Formula, System, Functional, μ [D]
gaseous TeCl(NHMe), name: chloro(methylamido)tellurium, ωB97M-V without VV10//ωB97X-D3(BJ), 2.18